Calculated properties

formula & case & method & remark & result \\
\hline
the aqueous cleavage of the Si-Si bond of Si(SiH3)2(OH)-SiH3 (a cluster model of silicon) by HF2⁻ & 3 further explicit waters, etchant at 1 mol/L, associative path & LC-ωPBE-D3(BJ)/SMD//B3LYP-D4 & this method missed its lab check; no saddle was found, so a constrained structure stands in for it & Gibbs energy of the second transition state relative to the separated reactants (Si-Si breaks, 25 °C) 97.6 kJ/mol \\
the aqueous cleavage of the Si-C bond of Si(CH2SiH3)2F-CH2SiH3 (a cluster model of SiC or SiCO) by acid hydrolysis with H3O⁺ & 3 further explicit waters, etchant at 1 mol/L, direct path with no adduct & PBE0-D3(BJ)/SMD//B3LYP-D4 & this method missed its lab check; no saddle was found, so a constrained structure stands in for it; probably too high, as the hydronium must stay beside the bond & Gibbs energy of the second transition state relative to the separated reactants (Si-O forms, Si-C breaks and H transfer, 25 °C) 167.5 kJ/mol \\
aqueous cleavage of the Si-N bond of Si(NH2)2F-NHSiH3 (a cluster model of silicon nitride) by acetic acid & 3 additional explicit water molecules, 1 M etchant, associative mechanism & PBE0-D3(BJ)/SMD//B3LYP-D4 & this method missed its lab check; in ωB97M-V/SMD it lies below a neighboring minimum, so is no barrier from that side & Gibbs energy of the second transition state relative to the separated reactants (H transfer, 25 °C) -6.8 kJ/mol; Gibbs energy of the fifth transition state relative to the separated reactants (H transfer, 25 °C) -11.6 kJ/mol \\
the aqueous cleavage of the Si-Sn bond of SiH3-SnH3 (a cluster model of SiGeSn) by HF2⁻ & 3 further explicit waters, etchant at 1 mol/L, associative path & ωB97M-V/SMD//B3LYP-D4 & this method missed its lab check; no saddle was found, so a constrained structure stands in for it & Gibbs energy of the second transition state relative to the separated reactants (Si-Sn breaks, 25 °C) 45.1 kJ/mol \\
Si-O bond-breaking step in wet etching of low-k SiCOH (modeled by the Si(CH$_{3}$)(OH)$_{2}$-OSi(OH)$_{3}$ cluster) by aqueous HF$_{2}$⁻ & 3 additional explicit water molecules, 1 M etchant, associative mechanism & LC-ωPBE-D3(BJ)/SMD//B3LYP-D4 & this method missed its lab check; in ωB97M-V/SMD it lies below a neighboring minimum, so is no barrier from that side & Gibbs energy of the second transition state relative to the separated reactants (H transfer, 25 °C) 49.8 kJ/mol \\
Si-H bond oxidation by H$_{2}$O$_{2}$ in aqueous solution (Si cluster model Si(SiH$_{3}$)$_{2}$(OH)-H) & reactants plus 3 explicit H2O, etchant conc. 1 M, multistep oxidative route & ωB97M-V/C-PCM//B3LYP-D4 & this method missed its lab check; probably too high, as this functional overestimates saddles with a long O-O bond & Gibbs energy of the second transition state relative to the separated reactants (H-O forms, Si-H breaks, O-O breaks and 2 H transfers, 25 °C) 129.7 kJ/mol \\
cleavage of the Si–O bond by HF in water for the Si(OH)$_{2}$F-OSiH$_{3}$ cluster model of SiO$_{2}$ & 3 additional explicit water molecules, 1 M etchant, associative mechanism & DLPNO-CCSD(T)/CBS//B3LYP-D4 plus ωB97M-V/SMD solvation & this method missed its lab check; in ωB97M-V/SMD it lies below a neighboring minimum, so is no barrier from that side & Gibbs energy of the second transition state relative to the separated reactants (H transfer, 25 °C) 40.5 kJ/mol \\
cleavage of the Si–Ge bond by HF in water for the SiH(SiH$_{3}$)$_{2}$-GeH$_{3}$ cluster model of SiGe & 3 additional explicit water molecules, 1 M etchant, associative mechanism & r²SCAN-D4/SMD//B3LYP-D4 & this method missed its lab check; no saddle was found, so a constrained structure stands in for it; in ωB97M-V/SMD it lies below a neighboring minimum, so is no barrier from that side & Gibbs energy of the second transition state relative to the separated reactants (Si-Ge breaks, 25 °C) 104.1 kJ/mol \\